First-principles data

According to r²SCAN on HSE06 geometries, Al on Si's site next to S on O's site in α-quartz SiO2 (P3221) (charge 0, spin 1/2, about C1 symmetry, nucleus: O with 2 Si at 1.61 to 1.62 Å, 3.36 Å from the atom with the most spin) (remark: in a test radical the isotropic part was over 25% off the all-electron value) has an isotropic hyperfine parameter a for ¹⁷O of -5.93 MHz and an axial component of the ¹⁷O hyperfine tensor, (A∥ − A_iso)/2 of -1.74 MHz.
According to PBEsol on HSE06 geometries, Cu_i-In_Hf in baddeleyite-type HfO2 (charge +1, spin 1/2, about C1 symmetry, nucleus: O with 1 Cu at 1.93 Å and 3 Hf at 2.15 to 2.21 Å, 1.93 Å from the atom with the most spin) has an isotropic hyperfine parameter a for ¹⁷O of -35.5 MHz, an axial component of the ¹⁷O hyperfine tensor, (A∥ − A_iso)/2 of -18.3 MHz, a nuclear quadrupole coupling constant of ¹⁷O of -3.55 MHz and an integrated spin magnetization in the atom's Voronoi volume of 0.110 electrons.
According to PBEsol on HSE06 geometries, v_O-Cl_O in m-O2Zr (charge +2, spin 1/2, on the O site with 3 Zr at a mean 2.09 Å and the O site with 3 Zr at a mean 2.09 Å, about C1 symmetry, nucleus: O with 4 Zr at 2.09 to 2.27 Å, 2.09 Å from the atom with the most spin) has an isotropic hyperfine parameter a for ¹⁷O of -5.80 MHz, an axial component of the ¹⁷O hyperfine tensor, (A∥ − A_iso)/2 of -1.57 MHz, a nuclear quadrupole coupling constant of ¹⁷O of -0.74 MHz and an integrated spin magnetization in the atom's Voronoi volume of 0.011 electrons.
At the r²SCAN on HSE06 geometries level, Zr_Ga-Fe_Ga in β-Ga2O3 (charge +1, spin 5/2, on the Ga site with 6 O at a mean 2.00 Å and the Ga site with 6 O at a mean 2.00 Å, about C1 symmetry, nucleus: O with 1 Ga at 1.85 Å, 1 Fe at 2.01 Å and 1 Zr at 2.01 Å, 2.01 Å from the atom with the most spin) (remark: in a test radical the isotropic part was over 25% off the all-electron value) shows an isotropic hyperfine parameter a for ¹⁷O of -13.8 MHz and an axial component of the ¹⁷O hyperfine tensor, (A∥ − A_iso)/2 of -2.14 MHz.
At the DD-PBE0 on HSE06 geometries level, v_O-Al_Ge in α-quartz GeO2 (charge 0, spin 1/2, about C1 symmetry, nucleus: O with 2 Ge at 1.74 Å, 4.43 Å from the atom with the most spin) shows an isotropic hyperfine parameter a for ¹⁷O of -6.97 MHz, an axial component of the ¹⁷O hyperfine tensor, (A∥ − A_iso)/2 of -0.95 MHz, a nuclear quadrupole coupling constant of ¹⁷O of -7.67 MHz and an integrated spin magnetization in the atom's Voronoi volume of 0.006 electrons.
According to HSE06 hybrid DFT, Ta_Hf-Si_Hf in ordered Hf0.5Zr0.5O2 (Pc) (polar orthorhombic phase, Hf and Zr in alternate (001) planes, charge 0, spin 1/2, about C1 symmetry, nucleus: O with 1 Ta at 2.06 Å, 1 Hf at 2.12 Å and 1 Zr at 2.13 Å, 2.06 Å from the atom with the most spin) (remark: this charge is never the stable one) has an isotropic hyperfine parameter a for ¹⁷O of 4.18 MHz, an axial component of the ¹⁷O hyperfine tensor, (A∥ − A_iso)/2 of -3.18 MHz, a nuclear quadrupole coupling constant of ¹⁷O of 2.23 MHz, an EFG asymmetry (Vxx − Vyy)/Vzz of 0.31, an integrated spin magnetization in the atom's Voronoi volume of 0.040 electrons and a net s-electron spin within the atom's projector augmented-wave sphere of -0.001 electrons.
According to PBEsol on HSE06 geometries, Hf_Al-Ca_Al in sapphire (Al2O3) (charge +2, spin 1, about C1 symmetry, nucleus: O with 3 Al at 1.87 to 1.94 Å, 1 O at 2.13 Å and 1 Ca at 2.14 Å, 5.83 Å from the atom with the most spin) has an isotropic hyperfine parameter a for ¹⁷O of -22.9 MHz, an axial component of the ¹⁷O hyperfine tensor, (A∥ − A_iso)/2 of -30.1 MHz, a nuclear quadrupole coupling constant of ¹⁷O of -5.09 MHz and an integrated spin magnetization in the atom's Voronoi volume of 0.373 electrons.
According to HSE06 hybrid DFT, Tc on Ti's site in rutile TiO2 (P42/mnm) (charge +2, spin 1/2, about C2 symmetry, nucleus: O with 1 Tc at 1.74 Å and 2 Ti at 2.20 Å, 1.74 Å from the atom with the most spin) has an isotropic hyperfine parameter a for ¹⁷O of 4.18 MHz, an axial component of the ¹⁷O hyperfine tensor, (A∥ − A_iso)/2 of 2.66 MHz, a nuclear quadrupole coupling constant of ¹⁷O of -0.87 MHz, an EFG asymmetry (Vxx − Vyy)/Vzz of 0.36, an integrated spin magnetization in the atom's Voronoi volume of -0.032 electrons and a net s-electron spin within the atom's projector augmented-wave sphere of -0.001 electrons.
According to DD-PBE0 on HSE06 geometries, H_i-Ga_Mg in MgO (charge -1, spin 1/2, about C3v symmetry, nucleus: O with 5 Mg at 1.94 to 2.24 Å and 1 H at 2.08 Å, 2.29 Å from the atom with the most spin, mean of 3 alike) (remark: this charge is never the stable one) has an isotropic hyperfine parameter a for ¹⁷O of -13.8 MHz, an axial component of the ¹⁷O hyperfine tensor, (A∥ − A_iso)/2 of -5.36 MHz, a nuclear quadrupole coupling constant of ¹⁷O of 2.11 MHz and an integrated spin magnetization in the atom's Voronoi volume of 0.030 electrons.
At the DD-PBE0 on HSE06 geometries level, Ir on In's site in bixbyite In2O3 (Ia-3) (charge +2, spin 1, on the In site with 6 O at a mean 2.18 Å, about Ci symmetry, nucleus: O with 4 In at 2.10 to 2.28 Å, 4.01 Å from the atom with the most spin, mean of 2 alike) shows an isotropic hyperfine parameter a for ¹⁷O of -3.62 MHz, an axial component of the ¹⁷O hyperfine tensor, (A∥ − A_iso)/2 of -1.26 MHz, a nuclear quadrupole coupling constant of ¹⁷O of -1.55 MHz and an integrated spin magnetization in the atom's Voronoi volume of 0.026 electrons.
According to PBEsol on HSE06 geometries, Ag on Zn's site next to N on O's site in wurtzite ZnO (P63mc) (charge +1, spin 1/2, about Cs symmetry, nucleus: O with 4 Zn at 1.93 to 2.03 Å, 4.8 Å from the atom with the most spin) (remark: this charge is never the stable one; the ground state is unsure) has an isotropic hyperfine parameter a for ¹⁷O of 2.83 MHz, an axial component of the ¹⁷O hyperfine tensor, (A∥ − A_iso)/2 of 1.57 MHz, a nuclear quadrupole coupling constant of ¹⁷O of -1.54 MHz and an integrated spin magnetization in the atom's Voronoi volume of -0.010 electrons.
At the DD-PBE0 on HSE06 geometries level, S_N-O_N in BN (F-43m) (charge +1, spin 1/2, about Cs symmetry, nucleus: O with 3 B at 1.54 to 1.55 Å, part of the defect, 2.11 Å from the atom with the most spin) (remark: this charge is never the stable one) shows an isotropic hyperfine parameter a for ¹⁷O of -204 MHz, an axial component of the ¹⁷O hyperfine tensor, (A∥ − A_iso)/2 of -9.63 MHz, a nuclear quadrupole coupling constant of ¹⁷O of 7.13 MHz and an integrated spin magnetization in the atom's Voronoi volume of 0.079 electrons.